DFT results

With r2SCAN meta-GGA, we obtain for chlorine trapped by the silicon vacancy in Ti5Si3 [P63/mcm] (Cl coordinated by 9 Ti and 2 Si, vacancy formation energy included, Cl referenced to Cl2 gas and removed Si to elemental Si) (remark: not checked against measurements) a solution energy (without zero-point energy) of 1.38 eV and a solution energy (with zero-point energy) of 1.40 eV.
Calculations on Cd on C's site in Ta2AlC [P63/mmc] with r2SCAN meta-GGA (remark: not checked against measurements) yield a solution energy (against bulk Cd and diamond) of 9.60 eV.